HSE gives a (11-20)-oriented surface of KTe (P6_3/mmc, no. 194) (8.3 Å slab) a computed band-gap energy of 1.5 eV.
Experimentally, GeTe2 (phase not stated) has an optical gap of 0.81 eV (film, annealed at 160 °C, partly crystallised, Tauc plot). HSE12s predicts that the (001) surface of GeTe2 (C2/c) (14.4 Å film) has a computed band-gap energy of 1.1 eV.